formula; space group; case; method; remark; result
KBa4B3N6; Im-3m; -; DFT (r2SCAN); -; net magnetic moment μ 0.00 μB/atom
CaMg2Al20; Cmcm; interstitial H; DFT (r2SCAN); -; "interstitial hydrogen binding energy 0.80 eV; partial atomic volume of a single added H atom -7.3 Å^3; net cell magnetic moment change ΔM for one added H atom 0.00 μB"
Si: silicon with 5 H added, structure 699ff2; -; -; DFT (r2SCAN); -; relative energy (starting structure = 0) -0.46 eV
Os(0001), 25 °C, 100 Pa; -; -; RPBE; counted from water less hydrogen; energy of O* -0.02 eV
Cu3I2Cl; P-3m1, #164; -; hybrid DFT (HSE06); -; calculated minimum direct band gap 2.36 eV
TiN: the TiN(001) surface with 1 Hf, 1 N and 2 H added, structure 029c9a; -; -; PBEsol; -; relative energy (starting structure = 0) -4.32 eV
indium tellurate; P42/mnm, #136; (110) surface plane; HSE06, with the vacuum from r²SCAN+rVV10; -; "IP (HSE06) 9.13 eV; depth of the HSE06 conduction band edge below the vacuum level at the most stable surface 6.38 eV"
BaAuP; Cmcm; -; r²SCAN+rVV10; -; mean atomic volume 27.2 Å3/atom
Zn2ScO2N; P-3m1, #164; -; DD-r²SCANH with spin-orbit coupling; -; calculated energy band gap 2.43 eV
RbKSnO3; C2/c, #15; -; DFT (r2SCAN); -; net magnetic moment μ 0.00 μB/atom
NaAlPo2; I4/mcm; -; hybrid DFT (HSE06); -; calculated minimum direct band gap 1.47 eV
PrNi2Si2; I4/mmm, #139; (103) surface plane; DFT (r2SCAN); on (103), nearest to Pr and Si; "activation barrier Ea for dissociative adsorption of NH3(g) calculated with the r2SCAN functional 0.33 eV; dissociation barrier of adsorbed NH3 (r2SCAN) 1.18 eV; transition-state energy ETS for dissociative adsorption of NH3 (r²SCAN) 0.33 eV; r2SCAN dissociative adsorption energy of NH3 (adjacent fragments) -0.53 eV"